Q: What does r2SCAN+rVV10 give for dicobalt hexacarbonyl tert-butylacetylene adsorbed on hydroxylated β-Ga2O3(010), with 5.8 terminal OH and 5.8 bridging OH per nm² (coverage 0.73 per nm², intact)?
A: The shortest nonbonded distance from adsorbate O to surface Ga is 2.66 Å, the largest change in Co-C bond length on adsorption is -0.030 Å and the largest change in C-O bond length on adsorption is 0.011 Å.